Simulation summary

| Formula | Case | Method | Remark | Segregation energy from its most stable site in bulk Mo (negative if bound) [eV] |
|---|---|---|---|---|
| interfacial diffusion of Sn at the Mo(110)/TiN(111) coincidence interface with Ti-terminated TiN | matched at 14:13 surface cells, rotated by 0.8°, TiN strained by 0.2% and -2.7% | DFT-PBEsol | the same calculation in r2SCAN missed its lab check; an idealized interface | -0.74 |